Simulation summary

PBE+D3(BJ) gives TaMo<sub>3</sub>S<sub>8</sub> (Imm2) (under uniaxial strain of -1% in the [001] direction) (remark: doubtful) a density of states within about 0.4 eV of the Fermi level of 0.232 states/eV per atom.
PBE predicts that ordered Hf<sub>0.5</sub>Zr<sub>0.5</sub>Si (Pmn2<sub>1</sub>) has a density of states within about 0.4 eV of the Fermi level of 0.290 states/eV per atom.
LDA predicts that cubic V<sub>4</sub>GaS<sub>8</sub> (remark: doubtful: the average over energy may be far from the value at the Fermi level itself, and can even change the other way) has a density of states within about 0.4 eV of the Fermi level of 0.517 states/eV per atom and a spin polarisation near the Fermi level of -11.25 %.
PBEsol gives TaWN2 (Amm2) a density of states within about 0.4 eV of the Fermi level of 0.375 states/eV per atom.